Computed values

amorphous InGaZnO4, O atom (bonded to 1 In, 1 Ga and 2 Zn; 3.47 Å from the defect) at an O vacancy (charge 0; the missing O was bonded to 2 In, 1 Ga and 1 Zn; nearest metals In at 2.1 Å, Zn at 2.2 Å, In at 2.3 Å, Ga at 2.4 Å and Zn at 3.3 Å) by HSE06 on r2SCAN geometries (remark: such values missed their lab check; a learned potential made the glass) -> ¹⁷O NMR quadrupolar coupling parameter C_Q -2.47 MHz